Simulation summary

r2SCAN+rVV10 predicts that UTa2OS6Cl6 (P-1) has a U 6d electron count per atom (filled states) of 1.7, an occupied U 6d band center relative to the valence band maximum of -4.00 eV, a U 5f electron count per atom (filled states) of 2.8, an occupied U 5f band center relative to the valence band maximum of -0.70 eV, a Ta 5d electron count per atom (filled states) of 3.0 and an occupied Ta 5d band center relative to the valence band maximum of -4.23 eV.